Ca2RuH4 (space group Cmcm) / an optimally tuned hybrid (PBE-based) / tuned short-range exact-exchange mixing parameter: 12.4 % / mean-square spread of the Wannier orbital chosen for optimal tuning: 5.86 Å²
K2HfSe3 (space group C2/m, No. 12), NSP calculation / r2SCAN meta-GGA / formation energy from the elements: -1.57 eV/atom
SrPdPF (space group P4/nmm, No. 129) / DFT (PBE) / mass density: 5.45 g cm⁻³ / energy relative to competing phases: 59 meV atom⁻¹ / atomisation energy per atom: 4.43 eV/atom / density of states at the Fermi energy: 0.38 per eV per atom
Zr4VSi3 (space group I4/mcm, No. 140) / DFT (PBE) / mass density: 5.87 g cm⁻³ / energy relative to competing phases: 68 meV atom⁻¹ / atomisation energy per atom: 6.26 eV/atom / density of states at the Fermi energy: 0.68 per eV per atom
WAsOF7 (space group P21/m) / r2SCAN+D4 / mass density: 4.62 g cm⁻³
Ti3NiSi3 (space group C2/m, No. 12) / r2SCAN meta-GGA / calculated bandgap energy: 0.00 eV
Li3DyS3 (space group Pm, No. 6), compare: mixture / DFT (PBEsol) (remark: 4f levels left out) / volume V from the PBE functional revised for solids (PBEsol): 18.94 Å³/atom / E_f (PBEsol): -1.621 eV/atom
RhCd (space group Pm-3m, No. 221) / r2SCAN meta-GGA / bulk modulus: 154 GPa
Dy3Au3Sb4 (space group I-43d) / DFT (PBE) / formation energy from the elements: -0.82 eV/atom
1T-iron(II) iodide, double counting: following, kelvin: 600 / PBEsol+DMFT at 600 K with no U on the anions, paramagnetic / band gap of the paramagnetic state from DMFT: 2.4 eV / maximum persistent local magnetic moment along one axis in the paramagnetic state (DMFT): 3.8 Bohr magnetons / largest instantaneous local magnetic moment along one axis from DMFT: 3.87 Bohr magnetons
Cs2KTiF6 (space group Immm, No. 71) / r2SCAN+U / calculated lowest direct bandgap: 1.98 eV
LuHf2B6 (space group P6/mmm, No. 191) / r2SCAN meta-GGA / formation energy from the elements: -0.99 eV/atom